Formula  System  Theory  Remark  Result
Zn(C2H5)F adsorbed on Ru(0001)  -  detailed balance with unit sticking on optB88-vdW//rev-vdW-DF2  the same calculation in rev-vdW-DF2 missed its lab check on binding energies  log10 k_des(200 °C) in s⁻¹ 0.2; log10 k_des(300 °C) in s⁻¹ 3.0; log10 k_des(400 °C) in s⁻¹ 4.8
wurtzite GaN co-doped with Be (16.7% of cation sites) and Zr (16.7% of cation sites)  no applied stress, one SQS realization with cell contents Ga32Be8Zr8N48  r²SCAN+rVV10  -  ECN of Ga 4.0; mean Ga bond length 1.949 Å; ECN of Be 3.8; mean Be bond length 1.814 Å; ECN of Zr 4.0; mean Zr bond length 2.064 Å
hydrogenated amorphous SiCN with 21 atomic percent hydrogen (simulated as Si46N32C26H28)  one Kr atom, lowest-energy solute site in one amorphous cell, centred 1.69 Å from the nearest atom of the solute-free host, minimum solute–host separation r(Kr–H) = 2.55 Å  r²SCAN+rVV10  not checked against measurements; the glass is a bond-switching model; bonds of the glass change; counted from a lower form of the glass  solution energy (relative to the free gas, negative if bound) -0.27 eV; zero-point energy (ZPE) contribution to the energy of solution 0.01 eV
V_O filled by two H in low-density amorphous InGaZnO4 (mass density 5.24 g/cm³)  -  HSE06 (relaxed in HSE06)  a learned potential made the glass; not checked against measurements; the RPA puts such levels lower in energy  standard deviation over sites of the Fermi level at which charge states +2 and 0 have equal formation energy 0.09 eV; site-to-site variation (standard deviation) of the +2/0 level, after any energetically favorable hop at each charge 0.27 eV
non-crystalline In–Ga–Zn oxide with [In]:[Ga]:[Zn] = 2:1:1  In atom (with a share of the trapped electrons; neighbours O at 2.21, 2.23, 2.28 and 2.49 Å; nearest metal Zn at 2.86 Å; 4.08 Å from the defect) at interstitial H (charge -1; as a hydroxyl; nearest metals Ga at 2.3 Å, Ga at 2.4 Å, Zn at 2.6 Å, Zn at 2.6 Å and Zn at 2.6 Å)  LAK ΔSCF on r²SCAN geometries  not checked against measurements; a learned potential made the glass; it may ionize in a larger cell; metals trap two of the electrons, and in HSE06 such forms are almost never as stable as charge +1; without the cell's charged background, about 0.2 eV higher per unit of positive charge  core-electron binding energy shift ΔCEBE of In 3d from the In mean in the defect-free film -0.50 eV
pre-reactive complex for the protonolysis reaction Ga(C2H5)3 + HCOOH → Ga(C2H5)2(HCOO) + C2H6 in the gas phase  spin multiplicity 1  ωB97X-D3(BJ)  -  d(Ga–C) for the bond broken by the reaction 2.02 Å; Mayer bond order for the gallium–carbon bond that undergoes cleavage in the reaction 0.90; d(H–O) for the bond broken by the reaction 0.99 Å; Mayer bond order for the hydrogen–oxygen bond that undergoes cleavage in the reaction 0.91; Ga-O internuclear distance for the bond formed in going from reactants to products 2.20 Å; Mayer bond order of the Ga–O bond formed in the reaction 0.27
gaseous SiCl(OSiH3)  name: chloro(siloxo)silicon  ωB97X-D3(BJ)  -  Hirshfeld partial charge on the central silicon atom 0.33 e; Hirshfeld charge on Cl -0.15 e; Hirshfeld charge on the siloxo ligand -0.17 e
pair of neutral Be and Mg atoms in vacuum  lowest state found, referenced to the free atoms  scalar-relativistic MP2  not checked against measurements  E_int at R = 0.6 Å 102.0 eV; E_int at R = 0.7 Å 63.02 eV; E_int at R = 1.5 Å 6.239 eV; E_int at R = 1.6 Å 4.806 eV; E_int at R = 1.8 Å 2.885 eV; E_int at R = 2 Å 1.785 eV
(In, Nb)-codoped t-HfO2 (P42/nmc) with dopants on 3.12% and 3.12% of cation sites, respectively  no applied stress, one SQS realization with cell contents Hf30InNbO64  HSE06 on r²SCAN+rVV10 geometries  not checked against measurements  calculated VBM–CBM gap (counting any defect levels) 4.95 eV
one Ni atom on unsupported monolayer h-BN with a hole formed by removing one N and its three neighbours, its 6 rim atoms each bonded to one H  -  RPBE on r²SCAN+rVV10 geometries  the same calculation in r2SCAN+rVV10 missed its lab check; a lower state that displaces an atom of the sheet isn't counted  binding energy at the most stable site, relative to the free atom (positive = bound) 0.06 eV; relative energy of the deepest site (zero: adatom on pristine sheet) 0.37 eV
amorphous Si3N4 slab terminated by F (4.3 per nm²) and NH (4.3 per nm²)  reaction BuSH → SBu* + H* (by S-H scission, opening one of the surface's Si-N bonds; BuSH = butanethiol), lateral cell area 1.16 nm², under 10 Pa of gas  transition-state theory on HSE06-D3(BJ)//r²SCAN+rVV10  r2SCAN+rVV10 missed its lab check on sticking probabilities; its edge-sharing tetrahedra may be unusually reactive; one patch of a glass that a learned potential made; the slab has a lower form  Arrhenius activation energy at 250 °C, relative to the adsorbed state 0.94 eV; common logarithm of the forward reaction rate coefficient (per second, from the adsorbed state) at 250 °C 2.7; common logarithm of the rate coefficient for the reverse process (per second) at 250 °C 4.9; log10 of the site-normalised forward rate (s⁻¹) at 250 °C, reverse step neglected -3.1
water-induced Si–Ge bond scission in aqueous SiH(GeH3)(SiH3)-GeH3 (a molecular model of SiGe)  microsolvated by 3 additional waters, in pure water, associative channel  ωB97M-V/C-PCM//B3LYP-D4  this method missed its lab check; rough, as its top isn't a saddle; ωB97M-V's barriers for Ge and SiGe are far above those from measured etch rates  largest free energy barrier at 25 °C measured from the reactants or any preceding minimum 136.0 kJ mol⁻¹; log10 k (Eyring, per bond, k in s⁻¹, 25 °C, pure water) -11.0